Calculated properties

Within r²SCAN shifted to the HSE06 gap, Sr24Ta8O43 (P1) is found to have a refractive index at 589 nm (at 12° from a) of 2.03, a refractive index at 589 nm (at 45° from b) of 2.05 and a refractive index at 589 nm (at 15° from c) of 2.09. CaAgP (P21/m) was studied in r²SCAN shifted to the HSE06 gap, where its refractive index at 589 nm (along b) equals 3.36, its refractive index at 589 nm (at 23° from a) equals 4.02 and its refractive index at 589 nm (at 23° from c) equals 4.20. Cs3HSe (Pmmn) was studied in r²SCAN+rVV10 shifted to the HSE06 gap, where its refractive index at 589 nm (along a) equals 2.05, its refractive index at 589 nm (along b) equals 2.02 and its refractive index at 589 nm (along c) equals 2.10. NaLaSiS4 (P21) was studied in r²SCAN shifted to the HSE06 gap, where its refractive index at 589 nm (nearly perpendicular to the ab plane) equals 2.24, its refractive index at 589 nm (along b) equals 2.28 and its refractive index at 589 nm (at 3° from a) equals 2.33.